| Compound | Symmetry | Case | Method | Remark | Result |
|---|---|---|---|---|---|
| orthorhombic Cd4ZnSTe4 | Imm2 | (100) surface plane, 6.7 Å film | vdW-DF3-opt1 | doubtful: the cells may differ in a second way, such as a distortion that only some of them made, so their differences needn't come from the stated change | theoretical direct gap Eg,dir 1.170 eV |
| hexagonal GaTe | P63/mmc | Co substituting for Te, 1 in 16 | r2SCAN+rVV10 | doubtful: it includes the strain energy of another functional's geometry | substitution energy 3.8 eV |
| tetragonal Hg2SiS4 | I-42m | (101) surface plane, 15.1 Å film | hybrid DFT (HSE06) | - | theoretical VBM–CBM gap 2.5 eV |
| rhombohedral Ca3Ni7Si2 (calcium nickel silicide) | R-3m | - | MACE-MPA-0 (machine-learned potential) | - | c44 41.09 GPa; Poisson's ratio (Hill) 0.293; polycrystalline P-wave velocity 5.162 km s⁻¹; polycrystalline transverse sound velocity 2.791 km s⁻¹; θD from elastic constants 376.2 K |
| rhombohedral Cu3VSTe3 | R3m | - | DFT-PBEsol | - | electron band mass 1.38 m_e |
| cubic LiMgPdSn intermetallic | F-43m | (110) surface plane, 6.8 Å film | r2SCAN+rVV10 | - | work function Φ 4.0 eV |
| La2Pt5Zn5 | Pmmm | Co substituting for Pt (next to 6 Zn), 1 in 10 | r2SCAN+rVV10 | - | N(E) within ~0.4 eV of EF 0.489 states/eV per atom |
| monoclinic InGa3Al6As6Sb4 | C2 | - | PET-OMat-S+D3(BJ) (machine-learned potential) | - | GH 31.61 GPa; VRH Young's modulus 80.71 GPa; maximum zone-centre vibrational frequency of the computational cell 361.0 cm-1; Ga2Al3As3Sb2–In2Al3As3Sb2 mixing energy (I-4m2 endmembers as reference) 0.761 meV/atom; Poisson's ratio (Hill) 0.277; empirically predicted hardness HV 4.773 GPa |
| orthorhombic Y4C5 (yttrium carbide) | Pbam | B(C) center (site 1 of 3), 1 in 20 | AM05 | doubtful: the cells may differ in a second way, such as a distortion that only some of them made, so their differences needn't come from the stated change | N(E) within ~0.4 eV of EF 0.362 states/eV per atom |
| Co3PdZr2Si4 | C222 | - | TPSS | - | N(E) within ~0.4 eV of EF 0.596 states/eV per atom |
| tetragonal Hf3RhCu2 intermetallic | P4/mmm | (110) surface plane, 9.2 Å film | DFT (r2SCAN) | - | N(E) within ~0.2 eV of EF 0.876 states/eV per atom |
| monoclinic In3Ga2AlP4Sb2 | Cm | - | AM05 | doubtful: it includes the strain energy of another functional's geometry | In5AlP4Sb2–Ga5AlP4Sb2 mixing energy (Cm endmembers as reference) 22.57 meV/atom |
| Cd3SnSe4 | I-42m | Li substituting for Sn, 1 in 4 | DFT (r2SCAN) | - | cell length a 6.208 angstrom; c 12.40 angstrom; average of the 4 shortest interatomic distances from the doping site 2.567 angstrom; relative change in volume per atom -3.768 % |
| VIrRh2 | P4/mmm | neutral C interstitial, 32-atom cell | rev-vdW-DF2 | - | N(E) within ~0.4 eV of EF 0.725 states/eV per atom |
| orthorhombic Cs2AgCuBr3Cl3 | Fmm2 | - | DFT (LDA) | doubtful: it includes the strain energy of another functional's geometry | Cs2AgCuBr6–Cs2AgCuCl6 mixing energy (I4/mmm endmembers as reference) 3.825 meV/atom |
| tetragonal Au3AgCu2 intermetallic | P4/mmm | - | PET-OMat-S (machine-learned potential) | - | volume 16 Å³ per atom |